DFT results

## amorphous SiO₂ with 4.1×10¹⁴ OH/cm², reaction OH* + PhSH → SPh* + H2O (PhSH = benzenethiol), lateral cell area 1.45 nm², under 10 Pa of gas
transition-state theory on HSE06-D3(BJ)//r2SCAN+rVV10 results
remark: r2SCAN+rVV10 missed its lab check on sticking probabilities; one patch of a glass that a learned potential made; the slab has a lower form
Arrhenius activation energy of the reaction from the adsorbed state (250 °C): 1.85 eV
log10 of the rate constant of the reaction from the adsorbed state in s⁻¹ (250 °C): -6.7
log10 of the reverse rate constant in s⁻¹ (250 °C): 2.0
log10 of the reaction probability per collision (250 °C): -14.6